First-principles data

Crystal  Symmetry  Theory  Result  experiment
BiLiSe2  R-3m, rhombohedral  DFT-r2SCAN  V/N 24 Å³/atom  -
chalcopyrite AgAlS2  -  DFT-HSE06  calculated Eg 3.2 eV  band gap 3.13 eV (chalcopyrite)
Ag2BaGe2  I4/mmm, tetragonal  DFT-r2SCAN  net magnetization 0.0 Bohr magnetons per atom  -
CaCu2Sn2  I4/mmm, tetragonal  DFT-r2SCAN  net magnetization 0.0 Bohr magnetons per atom  -